DFT results

Crystal, System, Theory, Remark, Result
InGaZnO4 (amorphous), "Zn atom (neighbours O at 1.92, 1.95 and 2.02 Å; nearest metal In at 2.84 Å; 1.87 Å from the defect) at an O vacancy (charge +1; the missing O was bonded to 3 In and 1 Zn; nearest metals In at 1.8 Å, Zn at 1.9 Å, In at 2.5 Å, In at 2.6 Å and Ga at 3.5 Å)", LAK on r2SCAN geometries, a learned potential made the glass; this form is never the stable one in HSE06, net s spin on the atom (in its PAW sphere) 0.024 electrons; net p spin on the atom (in its PAW sphere) 0.038 electrons; net d spin on the atom (in its PAW sphere) 0.023 electrons
amorphous In-Zn oxide (In:Zn = 1:3), "Zn atom (neighbours O at 1.87, 1.94, 2.00 and 2.10 Å; nearest metal Zn at 2.83 Å; 3.14 Å from the defect) at interstitial H (charge 0; as H on metal; nearest metals Zn at 1.7 Å, Zn at 2.0 Å, Zn at 2.0 Å, Zn at 2.7 Å and Zn at 3.1 Å)", LAK on r2SCAN geometries, a learned potential made the glass; the structure isn't a minimum in HSE06; this form is never the stable one in HSE06, net s spin on the atom (in its PAW sphere) -0.002 electrons; net p spin on the atom (in its PAW sphere) -0.002 electrons; net d spin on the atom (in its PAW sphere) 0.004 electrons
amorphous indium gallium zinc oxide with an atomic ratio of In:Ga:Zn = 3:1:2, "In atom (neighbours O at 2.13, 2.17, 2.20, 2.20, 2.26 and 2.27 Å; nearest metal Zn at 3.18 Å; 4.9 Å from the defect) at an O vacancy holding one H (charge 0; as H on metal; the missing O was bonded to 3 In; nearest metals In at 2.0 Å, In at 2.2 Å, In at 2.4 Å, Zn at 3.4 Å and Zn at 3.5 Å)", DFT-r2SCAN, a learned potential made the glass; it may ionize in a larger cell; this form is never the stable one in HSE06, net s spin on the atom (in its PAW sphere) 0.003 electrons; net p spin on the atom (in its PAW sphere) 0.000 electrons; net d spin on the atom (in its PAW sphere) 0.000 electrons
amorphous indium-gallium oxide (1:1 In:Ga), "In atom (neighbours O at 2.09, 2.10, 2.13 and 2.29 Å; nearest metal Ga at 3.10 Å; 1.94 Å from the defect) with the most spin in its sphere at an O vacancy (charge +1; the missing O was bonded to 1 In and 2 Ga; nearest metals Ga at 1.7 Å, In at 1.9 Å, Ga at 2.5 Å, Ga at 3.3 Å and In at 3.4 Å)", HSE06 on r2SCAN geometries, a learned potential made the glass; this form is never the stable one in HSE06, net s spin on the atom (in its PAW sphere) 0.080 electrons; net p spin on the atom (in its PAW sphere) 0.083 electrons; net d spin on the atom (in its PAW sphere) 0.010 electrons
amorphous gallium-zinc oxide (2:1 Ga:Zn), "O atom (neighbours Ga at 1.88 Å (which has 4 O), Ga at 1.93 Å (3 O), Zn at 2.10 Å (5 O), Zn at 2.19 Å (4 O); 2.89 Å from the defect) at an O vacancy holding one H (charge 0; as H on metal; the missing O was bonded to 2 Ga and 1 Zn; nearest metals Ga at 1.7 Å, Ga at 2.1 Å, Zn at 2.2 Å, Ga at 3.1 Å and Ga at 3.3 Å)", DFT-r2SCAN, a learned potential made the glass; it may ionize in a larger cell; this form is never the stable one in HSE06, net s spin on the atom (in its PAW sphere) 0.009 electrons; net p spin on the atom (in its PAW sphere) 0.053 electrons
amorphous indium gallium zinc oxide with an atomic ratio of In:Ga:Zn = 5:1:6, "Zn atom (neighbours O at 1.91, 1.94, 1.96 and 2.37 Å; nearest metal Zn at 2.72 Å; 3.84 Å from the defect) at an O vacancy holding one H (charge 0; as H on metal; the missing O was bonded to 3 In and 1 Zn; nearest metals Zn at 1.9 Å, In at 2.5 Å, Zn at 2.6 Å, In at 2.6 Å and In at 2.8 Å)", HSE06 on r2SCAN geometries, a learned potential made the glass; the structure isn't a minimum in HSE06; it may ionize in a larger cell; this form is never the stable one in HSE06, net s spin on the atom (in its PAW sphere) 0.027 electrons; net p spin on the atom (in its PAW sphere) 0.023 electrons; net d spin on the atom (in its PAW sphere) 0.008 electrons
amorphous indium gallium zinc oxide with an atomic ratio of In:Ga:Zn = 2:1:1, "O atom (neighbours Ga at 1.80 Å (which has 3 O), Ga at 2.01 Å (5 O), In at 2.11 Å (6 O); 2.75 Å from the defect) at an O vacancy (charge +1; the missing O was bonded to 2 In and 1 Ga; nearest metals Ga at 1.8 Å, In at 2.1 Å, In at 2.4 Å, In at 2.8 Å and Ga at 3.4 Å)", HSE06 on r2SCAN geometries, a learned potential made the glass; this form is never the stable one in HSE06, net s spin on the atom (in its PAW sphere) 0.004 electrons; net p spin on the atom (in its PAW sphere) 0.065 electrons
amorphous indium gallium zinc oxide with an atomic ratio of In:Ga:Zn = 1:2:1, "Zn atom (neighbours O at 1.89, 2.01, 2.02, 2.07 and 2.41 Å; nearest metal Zn at 2.72 Å; 4.25 Å from the defect) at an O vacancy (charge +1; the missing O was bonded to 2 Ga and 1 Zn; nearest metals Ga at 1.6 Å, Zn at 2.6 Å, Ga at 2.7 Å, Ga at 2.9 Å and Ga at 3.1 Å)", HSE06 on r2SCAN geometries, a learned potential made the glass; this form is never the stable one in HSE06, net s spin on the atom (in its PAW sphere) 0.002 electrons; net p spin on the atom (in its PAW sphere) 0.001 electrons; net d spin on the atom (in its PAW sphere) 0.001 electrons
amorphous In-Zn oxide (In:Zn = 5:1), "H atom (neighbours In at 2.03 Å (which has 5 O), In at 2.12 Å (5 O); nearest O at 2.20 and 2.54 Å) with the most spin in its sphere at interstitial H (charge 0; as H on metal; nearest metals In at 2.0 Å, In at 2.1 Å, Zn at 3.1 Å, In at 3.2 Å and In at 3.5 Å)", DFT-r2SCAN, a learned potential made the glass; the structure isn't a minimum in HSE06; this form is never the stable one in HSE06, net s spin on the atom (in its PAW sphere) 0.218 electrons
amorphous indium gallium zinc oxide with an atomic ratio of In:Ga:Zn = 1:4:1, "In atom (neighbours O at 2.08, 2.14, 2.16 and 2.39 Å; nearest metal Zn at 3.24 Å; 2.04 Å from the defect) with the most spin in its sphere at an O vacancy (charge +1; the missing O was bonded to 1 In, 1 Ga and 1 Zn; nearest metals In at 2.0 Å, Ga at 2.1 Å, Zn at 2.2 Å, Ga at 3.3 Å and Ga at 3.7 Å)", DFT-r2SCAN, a learned potential made the glass; this form is never the stable one in HSE06, net s spin on the atom (in its PAW sphere) 0.136 electrons; net p spin on the atom (in its PAW sphere) 0.072 electrons; net d spin on the atom (in its PAW sphere) 0.006 electrons
amorphous indium gallium zinc oxide with an atomic ratio of In:Ga:Zn = 2:3:1, "In atom (neighbours O at 2.08, 2.11, 2.18, 2.18 and 2.49 Å; nearest metal Ga at 3.20 Å; 5.49 Å from the defect) at an O vacancy (charge +1; the missing O was bonded to 1 In and 2 Ga; nearest metals Ga at 1.8 Å, In at 2.1 Å, Ga at 2.6 Å, Ga at 3.4 Å and Ga at 3.7 Å)", HSE06 on r2SCAN geometries, a learned potential made the glass; this form is never the stable one in HSE06, net s spin on the atom (in its PAW sphere) 0.002 electrons; net p spin on the atom (in its PAW sphere) 0.001 electrons; net d spin on the atom (in its PAW sphere) 0.000 electrons
amorphous indium-zinc oxide (2:1 In:Zn), "O atom (neighbours Zn at 1.97 Å (which has 4 O), In at 2.09 Å (3 O), In at 2.31 Å (6 O), In at 2.40 Å (5 O); 3.37 Å from the defect) at an O vacancy holding one H (charge 0; as H on metal; the missing O was bonded to 3 In; nearest metals In at 1.7 Å, Zn at 2.4 Å, In at 2.5 Å, Zn at 2.5 Å and Zn at 3.2 Å)", LAK on r2SCAN geometries, a learned potential made the glass; the structure isn't a minimum in HSE06; it may ionize in a larger cell; this form is never the stable one in HSE06, net s spin on the atom (in its PAW sphere) 0.003 electrons; net p spin on the atom (in its PAW sphere) 0.066 electrons
amorphous gallium-zinc oxide (1:2 Ga:Zn), "Zn atom (neighbours O at 1.85, 1.87 and 2.05 Å; H at 1.81 Å; nearest metal Zn at 2.91 Å; 1.81 Å from the defect) at interstitial H (charge 0; as H on metal; nearest metals Zn at 1.8 Å, Zn at 1.8 Å, Zn at 2.0 Å, Zn at 2.6 Å and Ga at 2.8 Å)", DFT-r2SCAN, a learned potential made the glass; the structure isn't a minimum in HSE06; this form is never the stable one in HSE06, net s spin on the atom (in its PAW sphere) -0.007 electrons; net p spin on the atom (in its PAW sphere) 0.012 electrons; net d spin on the atom (in its PAW sphere) 0.042 electrons
Ga2O3 (amorphous), "O atom (neighbours Ga at 1.79 Å (which has 4 O), Ga at 1.86 Å (3 O), Ga at 1.89 Å (4 O); 2.98 Å from the defect) at an O vacancy (charge +1; the missing O was bonded to 3 Ga; nearest metals Ga at 1.8 Å, Ga at 2.1 Å, Ga at 3.0 Å, Ga at 3.2 Å and Ga at 3.3 Å)", LAK on r2SCAN geometries, a learned potential made the glass; this form is never the stable one in HSE06, net s spin on the atom (in its PAW sphere) 0.005 electrons; net p spin on the atom (in its PAW sphere) 0.039 electrons
amorphous indium-gallium oxide (1:5 In:Ga), "In atom (neighbours O at 2.06, 2.09, 2.14, 2.19, 2.34 and 2.45 Å; nearest metal Ga at 3.17 Å; 5.13 Å from the defect) at an O vacancy (charge +1; the missing O was bonded to 3 Ga; nearest metals Ga at 1.7 Å, Ga at 1.9 Å, Ga at 2.2 Å, Ga at 3.4 Å and Ga at 3.5 Å)", DFT-r2SCAN, a learned potential made the glass; this form is never the stable one in HSE06, net s spin on the atom (in its PAW sphere) 0.003 electrons; net p spin on the atom (in its PAW sphere) 0.001 electrons; net d spin on the atom (in its PAW sphere) 0.000 electrons
amorphous indium gallium zinc oxide with an atomic ratio of In:Ga:Zn = 4:2:3, "Ga atom (neighbours O at 1.84, 1.85 and 1.85 Å; nearest metal Zn at 3.01 Å; 1.9 Å from the defect) with the most spin in its sphere at an O vacancy (charge +1; the missing O was bonded to 1 In, 1 Ga and 2 Zn; nearest metals Ga at 1.9 Å, Zn at 2.2 Å, Zn at 2.2 Å, In at 2.9 Å and Ga at 3.2 Å)", DFT-r2SCAN, a learned potential made the glass; this form is never the stable one in HSE06, net s spin on the atom (in its PAW sphere) 0.067 electrons; net p spin on the atom (in its PAW sphere) 0.091 electrons; net d spin on the atom (in its PAW sphere) 0.008 electrons
amorphous In-Ga-Zn oxide (In:Ga:Zn = 4:1:1), "O atom (neighbours Ga at 1.85 Å (which has 4 O), Zn at 2.00 Å (5 O), In at 2.24 Å (5 O); 2.35 Å from the defect) at an O vacancy holding one H (charge 0; as H on metal; the missing O was bonded to 3 In and 1 Ga; nearest metals In at 1.8 Å, In at 1.9 Å, In at 2.5 Å, In at 3.3 Å and In at 3.4 Å)", LAK on r2SCAN geometries, a learned potential made the glass; it may ionize in a larger cell; this form is never the stable one in HSE06, net s spin on the atom (in its PAW sphere) 0.007 electrons; net p spin on the atom (in its PAW sphere) 0.062 electrons
amorphous In-Ga-Zn oxide (In:Ga:Zn = 3:1:1), "In atom (neighbours O at 2.08, 2.11, 2.13 and 2.16 Å; nearest metal Zn at 3.13 Å; 2.22 Å from the defect) with the most spin in its sphere at an O vacancy (charge +1; the missing O was bonded to 3 In and 1 Ga; nearest metals Ga at 1.7 Å, In at 2.2 Å, In at 2.5 Å, In at 2.9 Å and In at 3.4 Å)", DFT-r2SCAN, a learned potential made the glass; this form is never the stable one in HSE06, net s spin on the atom (in its PAW sphere) 0.064 electrons; net p spin on the atom (in its PAW sphere) 0.058 electrons; net d spin on the atom (in its PAW sphere) 0.011 electrons
amorphous In-Ga-Zn oxide (In:Ga:Zn = 2:1:2), "Ga atom (neighbours O at 1.81, 1.81 and 1.89 Å; nearest metal Zn at 3.01 Å; 1.77 Å from the defect) with the most spin in its sphere at an O vacancy (charge +1; the missing O was bonded to 1 In, 1 Ga and 1 Zn; nearest metals Ga at 1.8 Å, Zn at 1.9 Å, In at 2.4 Å, Zn at 3.3 Å and Zn at 3.4 Å)", HSE06 on r2SCAN geometries, a learned potential made the glass; this form is never the stable one in HSE06, net s spin on the atom (in its PAW sphere) 0.041 electrons; net p spin on the atom (in its PAW sphere) 0.070 electrons; net d spin on the atom (in its PAW sphere) 0.016 electrons
amorphous In-Ga-Zn oxide (In:Ga:Zn = 1:3:2), "In atom (neighbours O at 2.09, 2.14, 2.16, 2.17 and 2.26 Å; nearest metal Zn at 3.03 Å; 5.8 Å from the defect) at an O vacancy holding one H (charge 0; as H on metal; the missing O was bonded to 2 Ga and 1 Zn; nearest metals Ga at 1.7 Å, Zn at 2.0 Å, Ga at 2.8 Å, Ga at 3.3 Å and Ga at 3.3 Å)", DFT-r2SCAN, a learned potential made the glass; it may ionize in a larger cell; this form is never the stable one in HSE06, net s spin on the atom (in its PAW sphere) 0.002 electrons; net p spin on the atom (in its PAW sphere) -0.001 electrons; net d spin on the atom (in its PAW sphere) 0.000 electrons
amorphous gallium-zinc oxide (5:1 Ga:Zn), "Ga atom (neighbours O at 1.83, 1.85 and 1.95 Å; nearest metal Ga at 3.02 Å; 1.55 Å from the defect) with the most spin in its sphere at an O vacancy (charge +1; the missing O was bonded to 3 Ga and 1 Zn; nearest metals Ga at 1.6 Å, Zn at 2.2 Å, Ga at 2.5 Å, Ga at 2.5 Å and Ga at 3.2 Å)", LAK on r2SCAN geometries, a learned potential made the glass; this form is never the stable one in HSE06, net s spin on the atom (in its PAW sphere) 0.176 electrons; net p spin on the atom (in its PAW sphere) 0.123 electrons; net d spin on the atom (in its PAW sphere) -0.001 electrons
amorphous indium gallium zinc oxide with an atomic ratio of In:Ga:Zn = 1:1:4, "O atom (neighbours Zn at 1.93 Å (which has 4 O), Zn at 1.93 Å (4 O), Zn at 1.94 Å (3 O); 2.42 Å from the defect) at interstitial H (charge 0; as H on metal; nearest metals Zn at 1.8 Å, Zn at 1.8 Å, Ga at 3.1 Å, In at 3.1 Å and Zn at 3.2 Å)", LAK on r2SCAN geometries, a learned potential made the glass; the structure isn't a minimum in HSE06; this form is never the stable one in HSE06, net s spin on the atom (in its PAW sphere) 0.006 electrons; net p spin on the atom (in its PAW sphere) 0.153 electrons
amorphous In-Ga-Zn oxide (In:Ga:Zn = 1:1:2), "In atom (neighbours O at 2.05, 2.15, 2.15, 2.26, 2.31 and 2.36 Å; nearest metal Zn at 3.02 Å; 5.19 Å from the defect) at an O vacancy (charge +1; the missing O was bonded to 1 In and 2 Zn; nearest metals Zn at 1.9 Å, In at 2.0 Å, Zn at 2.4 Å, Zn at 2.8 Å and In at 3.4 Å)", LAK on r2SCAN geometries, a learned potential made the glass; this form is never the stable one in HSE06, net s spin on the atom (in its PAW sphere) 0.004 electrons; net p spin on the atom (in its PAW sphere) 0.002 electrons; net d spin on the atom (in its PAW sphere) 0.000 electrons
amorphous indium gallium zinc oxide with an atomic ratio of In:Ga:Zn = 2:1:3, "In atom (neighbours O at 2.08, 2.09, 2.15, 2.20 and 2.32 Å; nearest metal Zn at 2.99 Å; 4.6 Å from the defect) at an O vacancy (charge +1; the missing O was bonded to 2 In and 2 Zn; nearest metals In at 1.8 Å, Zn at 1.8 Å, Zn at 2.4 Å, In at 2.4 Å and Zn at 3.7 Å)", DFT-r2SCAN, a learned potential made the glass; it may ionize in a larger cell; this form is never the stable one in HSE06, net s spin on the atom (in its PAW sphere) 0.005 electrons; net p spin on the atom (in its PAW sphere) 0.002 electrons; net d spin on the atom (in its PAW sphere) 0.001 electrons
amorphous indium-zinc oxide (1:2 In:Zn), "Zn atom (neighbours O at 1.94, 1.99, 2.06 and 2.24 Å; H at 1.66 Å; nearest metal Zn at 2.76 Å; 1.66 Å from the defect) at interstitial H (charge 0; as H on metal; nearest metals Zn at 1.7 Å, Zn at 1.8 Å, In at 2.8 Å, Zn at 2.9 Å and Zn at 3.3 Å)", DFT-r2SCAN, a learned potential made the glass; the structure isn't a minimum in HSE06; this form is never the stable one in HSE06, net s spin on the atom (in its PAW sphere) -0.004 electrons; net p spin on the atom (in its PAW sphere) 0.005 electrons; net d spin on the atom (in its PAW sphere) 0.058 electrons
amorphous indium gallium zinc oxide with an atomic ratio of In:Ga:Zn = 3:2:1, "In atom (neighbours O at 2.10, 2.11, 2.13, 2.19, 2.25 and 2.29 Å; nearest metal Ga at 3.07 Å; 4.93 Å from the defect) at an O vacancy (charge +1; the missing O was bonded to 1 In, 1 Ga and 1 Zn; nearest metals Ga at 1.9 Å, Zn at 2.5 Å, In at 2.6 Å, In at 3.1 Å and Ga at 3.4 Å)", HSE06 on r2SCAN geometries, a learned potential made the glass; it may ionize in a larger cell; this form is never the stable one in HSE06, net s spin on the atom (in its PAW sphere) 0.002 electrons; net p spin on the atom (in its PAW sphere) 0.001 electrons; net d spin on the atom (in its PAW sphere) 0.000 electrons
amorphous gallium-zinc oxide (1:1 Ga:Zn), "O atom (neighbours Ga at 1.85 Å (which has 4 O), Ga at 1.85 Å (3 O), Zn at 2.04 Å (4 O); 2.52 Å from the defect) at an O vacancy (charge +1; the missing O was bonded to 2 Ga and 2 Zn; nearest metals Ga at 1.7 Å, Zn at 2.0 Å, Ga at 2.5 Å, Zn at 2.7 Å and Zn at 2.9 Å)", DFT-r2SCAN, a learned potential made the glass; this form is never the stable one in HSE06, net s spin on the atom (in its PAW sphere) 0.009 electrons; net p spin on the atom (in its PAW sphere) 0.057 electrons
amorphous In-Ga oxide (In:Ga = 1:2), "In atom (neighbours O at 2.09, 2.11, 2.17 and 2.19 Å; H at 2.03 Å; nearest metal Ga at 2.90 Å; 1.8 Å from the defect) at an O vacancy holding one H (charge 0; as H on metal; the missing O was bonded to 2 In and 1 Ga; nearest metals In at 1.8 Å, Ga at 1.9 Å, In at 2.4 Å, Ga at 3.2 Å and Ga at 3.3 Å)", DFT-r2SCAN, a learned potential made the glass; it may ionize in a larger cell; this form is never the stable one in HSE06, net s spin on the atom (in its PAW sphere) 0.018 electrons; net p spin on the atom (in its PAW sphere) 0.021 electrons; net d spin on the atom (in its PAW sphere) 0.013 electrons